Calculated properties

Q: What does RPBE give for monoclinic Al₂Ga₆NP₇ (Pm) (remark: doubtful: it includes the strain energy of another functional's geometry)?
A: The ΔHf is -0.38 eV atom⁻¹.